Simulation summary

formula, symmetry, experiment, functional, remark, calculated band gap [eV]
HgHfF₆, R-3, -, DD-r2SCANH with spin-orbit coupling, -, 8.48
CuAlTe₂, Pmc2₁, CuAlTe2 (I-42d): band gap 2.06 eV, DD-r2SCANH with spin-orbit coupling, -, 1.76
CuHgZnInTe₄, I-4, -, HSE06, -, 0.99
Th₆Ni₅Bi₈, I-4, -, HSE06, -, 0.64
BeP2, C2/c, -, r2SCAN, -, 1.06
LaB₃, C2/c, -, revTPSS, -, 0.00
CaB₆O₄N₄, Pbcn, -, HSE06, -, 6.06
kyanite-type Al2GeO5, P-1, -, HSE06, -, 6.08
Lu₄V₃IrB₁₆, Pm, -, HSE06, -, 0.00
PbSi₂O₆, C2/c, -, DD-r2SCANH with spin-orbit coupling, -, 4.62
TbNiGeH₂, P6₃/mmc, -, r2SCAN, 4f levels left out, 0.00
CsCuGeSe₃, Fddd, -, HSE06, -, 1.90
C3H5NS2, P-1, -, HSE06, -, 3.82
Hg2AuAlTe4, I-42m, -, HSE06, -, 0.52
ordered ZnTe₀.₅S₀.₅, I-42d, ZnTe0.5S0.5 (alloy): band gap 2.36 eV, an optimally tuned hybrid with spin-orbit coupling, -, 2.86
MgSi2C2, R-3m, -, HSE06, -, 0.88
Ag3Au3In, Imm2, -, r2SCAN, -, 0.00
NbIn₄S₂, P-3m1, -, r2SCAN+rVV10, -, 0.00
ScRuSb, P4₂/mmc, -, HSE06, -, 0.00
Cs₃K₃Pd₂PtC₆, C2, -, HSE06, -, 2.08
AlGe2P, R3m, -, HSE06, -, 1.04
Lu₂Zn₅Hf₅F₃₆, P-1, -, PBE0, -, 8.23
YMg₅Al₉C₁₀, P1, -, HSE06, -, 2.27
Cs2VSbO6, Pnma, -, HSE06, -, 4.44